Computed values

Crystal; Symmetry; Method; Volume per atom [Å³/atom]
rhombohedral B13Ge2; R-3m; r²SCAN+SOC; 9.3